DFT results

| compound | symmetry | system | method | remark | result | expt. |
|---|---|---|---|---|---|---|
| SbBN2 | R3m, rhombohedral | - | PBE+D3 | - | mean density of states in a window of roughly ±0.2 eV centred on EF 0.226 states/eV per atom; mean magnitude of the group velocity on the Fermi surface 5.076 10⁵ m/s | - |
| Ga2Al4As2PSb3 | Pm, monoclinic | - | PET-OMat-S (machine-learned potential) | - | mean atomic volume 26.3 Å^3/atom | - |
| orthorhombic perovskite barium titanate | - | neutral vacancy on the Ti sublattice (V_{Ti}), cell size N_atoms = 30 | PBEsol | - | net spin magnetisation per cell 3.996 Bohr magnetons; highest spin moment of any atom 0.372 Bohr magnetons | - |
| FeAlF5 | Immm | (100) surface, 5.4 Å film | PBE | - | ionization energy 4.49 eV | - |
| ordered W0.5Mo0.5Te2 | P21/m, monoclinic | - | rVV10 | - | cell length a 6.388 Å; unit-cell parameter b 3.557 Å; c lattice constant 14.24 Å | - |
| A15 Nb3Au | - | - | rev-vdW-DF2 | - | ΔEf -0.13 eV atom⁻¹ | - |
| CuAu-ordered In0.5Al0.5As | - | neutral vacancy on the In sublattice (V_{In}), -2.4% biaxial strain in the (001) plane, 32-atom supercell | PBEsol | doubtful | net spin magnetisation per cell 0.333 Bohr magnetons; highest spin moment of any atom 0.022 Bohr magnetons | - |
| rock-salt PbSe | Fm-3m | P substituting for Se, 1 in 16 | r²SCAN | - | substitution energy 2.05 eV | - |
| ordered SnS0.5Se0.5 | Pmn21, orthorhombic | - | HSE06 | - | calculated lowest direct bandgap 1.507 eV | - |
| α-tin monoxide | - | - | MACE-MPA-0 (machine-learned potential) | doubtful: it includes the strain energy of another functional's geometry | ΔEf -1.39 eV atom⁻¹ | formation enthalpy = -280.71 kJ/mol (tetragonal, 298 K) |
| ordered MoSe0.5S1.5 | Cm, monoclinic | two-dimensional structure, 1-layer-thick film | HSE06@PBE | - | calculated lowest direct bandgap 2.175 eV | - |
| Cu3TeS3Cl | Cm, monoclinic | neutral vacancy on the Cu sublattice (V_{Cu}) (site 1 of 2), +0.5% biaxial strain in the (11-20) plane, 32-atom supercell | PBE | - | avg. 1NN radial relaxation around the defect (+ outward, − inward) 0.044 Å; maximum host-atom displacement Δr_max 0.138 Å | - |
| ordered W0.75Mo0.25S2 | Pmm2, orthorhombic | neutral vacancy on the S sublattice (V_{S}) (site 3 of 4), 24-site supercell, all Δμ = 0 relative to the elemental phases | r2SCAN+D3(BJ) | - | formation enthalpy 3.53 eV | - |
| Be2ZnCdO4 | Pm, monoclinic | - | PBEsol | - | total (electronic + ionic) dielectric constant 10.7 | - |
| rhombohedral Bi2Se3 | R-3m | sheet, 3 layers | PBE+D3 | - | ionization energy 5.50 eV | - |
| Ce2NAs | - | (11-20) film, about 8 Å thick (on the ordered crystal's own axes), with La for the outermost Ce | r²SCAN | - | highest spin moment of any atom 0.742 Bohr magnetons | - |
| Ag3Al | Pmmn, orthorhombic | (100) facet, film thickness 6.9 Å | PBEsol | doubtful | mean density of states in a window of roughly ±0.2 eV centred on EF 0.444 states/eV per atom | - |
| ordered Ta0.5Nb0.5 | Cmmm, orthorhombic | (010) facet, film thickness 18.5 Å | PBEsol | - | E_vac − EF 4.71 eV | - |
| CsInI2 | P-3m1, trigonal | (10-10) facet, film thickness 4.5 Å | PBE | - | mean NN distance 3.505 Å; slab thickness between the outermost nuclei 2.115 Å; shortest interatomic distance 3.427 Å | - |
| Ga3PAsSb | P3m1, trigonal | - | PBEsol | - | mean density of states in a window of roughly ±0.4 eV centred on EF 0.050 states/eV per atom | - |
| IrCu | P4/mmm, tetragonal | (110) facet, film thickness 15.0 Å | PBE | doubtful: it includes the strain energy of another functional's geometry | surface energy γ 2.08 J/m² | - |
| ordered Ga0.5Al0.5P | R3m, rhombohedral | (11-20) facet, film thickness 5.8 Å | PBEsol | - | ionization energy 5.60 eV | - |
| B3 zinc oxide | - | (110) facet, film thickness 11.3 Å | PBEsol | - | electron affinity (EA) 4.97 eV | ZnO (P63mc): electron affinity = 4.35 eV (approximate) |
| columbite-type tin dioxide | - | (001) facet, film thickness 5.2 Å | PBEsol | - | surface energy γ 1.40 J/m² | - |
| AlB2-type tantalum diboride | - | (11-20) facet, film thickness 4.6 Å | PBEsol | - | surface energy γ 2.93 J/m² | - |
| Zn3S2Se | P3m1, trigonal | (11-20) facet, film thickness 5.8 Å | PBE+D3(BJ) | - | ionization energy 5.84 eV | - |
| Al2NP | P3m1 | - | MACE-MPA-0 (machine-learned potential) | - | ΔEf -0.80 eV atom⁻¹ | - |
| ordered Sn0.25Ge0.75O2 | C222, orthorhombic | - | WC | - | calculated band gap 1.67 eV | - |
| CoNiAl | P3m1 | (11-20) surface, 5.2 Å film | PBEsol | - | E_vac − EF 4.38 eV | - |
| TaMoCN | P-6m2 | (11-20) surface, 7.2 Å film | PBEsol | - | mean NN distance 2.055 Å; slab thickness between the outermost nuclei 6.025 Å; shortest interatomic distance 1.993 Å | - |
| Ga2SeS | C2/m | sheet, 2 layers | PBE+D3(BJ) | - | electron affinity (EA) 3.95 eV | - |
| alpha-quartz silica | - | (0001) facet, film thickness 9.1 Å | PW91 | doubtful: it includes the strain energy of another functional's geometry | surface energy γ 2.30 J/m² | SiO2 (quartz, P3121): mean surface energy = 0.78 J/m² (powder) |